MgY<sub>5</sub>La<sub>6</sub> in Immm, orthorhombic was studied in r2SCAN, where its Drude plasma energy ħΩ_p equals 2.58 eV, its square root of the mean-square Fermi velocity equals 2.93 ×10⁵ m/s, its product of electrical resistivity ρ and carrier mean free path λ equals 23.1 ×10⁻¹⁶ Ω m², its smallest principal plasma frequency equals 2.16 eV, its largest principal plasma frequency equals 3.21 eV and its ρλ product along the best axis equals 15.4 ×10⁻¹⁶ Ω m².